Simulation summary

Task: estimate the PET-OMat-S+D3(BJ) (machine-learned potential) result for Ge2CO6 (C222) (at 7.5 GPa).
Answer: average volume per atom 12.3 Å³ per atom

Task: estimate the r²SCAN result for TiPb2TaO6 (Fm-3m).
Answer: average volume per atom 12.8 Å³ per atom